Calculations on an atomically thin sheet of Te₂As₂S in R-3m, rhombohedral (N = 2 layers) with HSE06+D3 yield a cleavage energy Ecl of 0.27 J m⁻².
Calculations on an atomically thin sheet of MoSeTe in P6₃mc, hexagonal (N = 4 layers) with r2SCAN+D3(BJ) yield a cleavage energy Ecl of 0.55 J m⁻².
Calculations on a sheet of Sn5S8Se2 in C2/m (2 layers) with r2SCAN+D3(BJ)-ATM yield a cleavage energy Ecl of 0.24 J m⁻².
Calculations on an atomically thin sheet of FeCuO in P4/nmm, tetragonal (N = 2 layers) with rVV10 (remark: not the ground state) yield a cleavage energy Ecl of 0.88 J m⁻².
With rVV10, we obtain for an atomically thin sheet of BSe in R3m, rhombohedral (N = 4 layers) a cleavage energy Ecl of 0.40 J m⁻².
With r2SCAN+D3(BJ), we obtain for a sheet of IrNi3Se8 in P-3m1 (1 layer) a cleavage energy Ecl of 0.68 J m⁻².
With rVV10, we obtain for an atomically thin sheet of PtSe₂ in R-3m, rhombohedral (N = 3 layers) a cleavage energy Ecl of 0.50 J m⁻².
Calculations on an atomically thin sheet of CuC₄NH₃I in P-1, triclinic (1 layer thick) with r2SCAN+D3(BJ) yield a cleavage energy Ecl of 0.26 J m⁻².
With r2SCAN+rVV10, we obtain for an atomically thin sheet of TaFeTe₂ in P3m1, trigonal (N = 3 layers) a cleavage energy Ecl of 0.37 J m⁻².
Calculations on an atomically thin sheet of GeP in P-3m1, trigonal (N = 2 layers) with DFT (LDA) yield a cleavage energy Ecl of 0.49 J m⁻².
With rVV10, we obtain for an atomically thin sheet of TiCl₂ in R3m, rhombohedral (1 layer thick) a cleavage energy Ecl of 0.33 J m⁻².
Calculations on an atomically thin sheet of W₂ReS₃Se₃ in Cm, monoclinic (N = 2 layers) with rVV10 yield a cleavage energy Ecl of 0.53 J m⁻².
With PET-OMat-S+D3(BJ) (machine-learned potential), we obtain for an atomically thin sheet of WMo₂S₄Te₂ in Cm, monoclinic (1 layer thick) a cleavage energy Ecl of 0.56 J m⁻².
Calculations on a sheet of CdPSe2S in C2/m (1 layer) with rVV10 yield a cleavage energy Ecl of 0.33 J m⁻².
With BEEF-vdW, we obtain for a sheet of CrGe2F6 in P-1 (1 layer) a cleavage energy Ecl of 0.11 J m⁻².
Calculations on a sheet of Sb6STe8 in Cm (1 layer) with rVV10 yield a cleavage energy Ecl of 0.43 J m⁻².
Calculations on a sheet of Hf3S2SeTe3 in P31m (2 layers) with r2SCAN+D3(BJ) yield a cleavage energy Ecl of 0.35 J m⁻².
Calculations on an atomically thin sheet of InTe in R-3m, rhombohedral (N = 3 layers) with HSE06+D3 yield a cleavage energy Ecl of 0.17 J m⁻².
With r2SCAN+D3(BJ), we obtain for a sheet of PtS2 in R-3m (3 layers) a cleavage energy Ecl of 0.42 J m⁻².
Calculations on an atomically thin sheet of C₃NH₅Br in P-1, triclinic (N = 2 layers) with HSE06+D3 yield a cleavage energy Ecl of 0.25 J m⁻².
With PET-OMAD-S+D3(BJ) (machine-learned potential), we obtain for an atomically thin sheet of InSnTe in R-3m, rhombohedral (1 layer thick) a cleavage energy Ecl of 0.47 J m⁻².
With rVV10, we obtain for an atomically thin sheet of ZrSnS₂Se₂ in Pmn2₁, orthorhombic (1 layer thick) a cleavage energy Ecl of 0.36 J m⁻².
With DFT (LDA), we obtain for a sheet of MnTe2 in P-3m1 (2 layers) a cleavage energy Ecl of 0.34 J m⁻².
With HSE06+D3, we obtain for an atomically thin sheet of Sn₃PtS₈ in P2/m, monoclinic (N = 2 layers) a cleavage energy Ecl of 0.25 J m⁻².